DFT-r2SCAN gives the 96 O atoms in low-density amorphous InGaZnO4 (5.24 g/cm³) (defect-free, melt-quenched sample 5) (remark: not checked against measurements; a learned potential made the glass) a SD over atoms of the O 1s chemical shift (initial state) of 0.38 eV, an initial-state min(E_B) − ⟨E_B⟩ for O 1s of -1.01 eV and a largest positive deviation of the initial-state O 1s core-electron binding energy (CEBE) from its mean over the atoms of 1.01 eV.
DFT-r2SCAN predicts that the 96 O atoms in amorphous In-Ga-Zn oxide (In:Ga:Zn = 4:2:3) (defect-free, quenched sample 1) (remark: not checked against measurements; a learned potential made the glass) has a SD over atoms of the O 1s chemical shift (initial state) of 0.30 eV, an initial-state min(E_B) − ⟨E_B⟩ for O 1s of -0.69 eV and a largest positive deviation of the initial-state O 1s core-electron binding energy (CEBE) from its mean over the atoms of 0.69 eV.
PBEsol on HSE06 geometries gives the mean line of the regular O atoms inside the amorphous HfO2 in a stack of HfO2 on GaN(0001) (remark: one small model of the interface) an atom-to-atom standard deviation σ of the O 1s chemical shift (initial state) of 0.27 eV.
PBEsol on HSE06 geometries predicts that the mean line of the regular O atoms inside the amorphous SiO2 in a stack of non-crystalline SiO2 layer over a non-crystalline InGaZnO4 underlayer (remark: one small model of the interface) has an atom-to-atom standard deviation σ of the O 1s chemical shift (initial state) of 0.22 eV.
DFT-r2SCAN gives the 84 O atoms in amorphous In-Ga-Zn oxide (In:Ga:Zn = 1:3:6) (defect-free, quenched sample 4) (remark: not checked against measurements; a learned potential made the glass) a SD over atoms of the O 1s chemical shift (initial state) of 0.39 eV, an initial-state min(E_B) − ⟨E_B⟩ for O 1s of -0.69 eV and a largest positive deviation of the initial-state O 1s core-electron binding energy (CEBE) from its mean over the atoms of 0.88 eV.
PBEsol on HSE06 geometries predicts that the mean line of the regular O atoms inside the amorphous Al2O3 in a stack of amorphous Al2O3 on β-Ga2O3(-201) (remark: one small model of the interface; the glass has partly ordered) has an atom-to-atom standard deviation σ of the O 1s chemical shift (initial state) of 0.45 eV.
PBEsol on HSE06 geometries predicts that the mean line of the regular O atoms inside the amorphous GeO2 in a stack of GeO2 film on the Ge(001) substrate in model 2 (remark: one small model of the interface) has an atom-to-atom standard deviation σ of the O 1s chemical shift (initial state) of 0.10 eV.
PBEsol on r2SCAN geometries predicts that the mean line of the regular O atoms 3 to 5.5 Å from the metal in the amorphous Ta2O5 in a stack of amorphous Ta2O5 sandwiched between TiN(001) electrodes with 5.2 additional O atoms/nm² (remark: one small model of the interface) has an atom-to-atom standard deviation σ of the O 1s chemical shift (initial state) of 0.34 eV.